According to an optimally tuned hybrid (PBE-based), Cu2 In2 S1 Te3 (space group C2, #5) has an optimally tuned short-range exact-exchange fraction of 29.3 % and a mean-square spread of the Wannier orbital chosen for optimal tuning of 3.27 Å².
According to r2SCAN+rVV10, K2 Sn1 Te5 (space group I4/mcm, #140) has a shear modulus of 13 GPa and a Young's modulus of elasticity of 33 GPa.
At the r²SCAN level, La3Ga5SiO14 (langasite) (space group P3, #143) shows a net magnetic moment μ of 0.00 μB per atom.
According to AMSET without the carriers' screening of phonons (r2SCAN's bands fitted to HSE06's, with spin-orbit coupling), ZnInAsSe (space group R3m) has a hole mobility at 600 K (AMSET) of 53 cm² V⁻¹ s⁻¹, a maximum p-type power factor at 600 K from AMSET of 11.4 μW/(cm K²), a S (AMSET, p = 10¹⁹ cm⁻³, T = 600 K) of 303 μV K⁻¹, a p-type zT_max at 600 K for an assumed κ_lat of 0.39, an AMSET-calculated p-type mobility at 600 K along the axis with the second-highest mobility of 75 cm² V⁻¹ s⁻¹ and a 1/τ_POP (holes, pure crystal, 600 K) of 74.8 per ps.
At the HSE level, K1 Mg1 P1 (space group P4/nmm, #129) shows a theoretical direct gap E_g^dir of 2.54 eV.
According to HSE, Ge1 Hg1 O6 Te1 (space group P312, #149) has a theoretical direct gap E_g^dir of 3.19 eV and a theoretical E_g (with SOC) of 2.29 eV.
According to Meep, on r2SCAN, Tb4CS2 (space group Cmmm) has an extinction ratio of the wire grid at 365 nm of 14.0 dB and a wire grid polarizer transmission (365 nm) of 67 %.
At the r²SCAN level, Al1 Se3 Y1 (space group P21/c, #14) shows a mean atomic volume of 27.7 Å3/atom.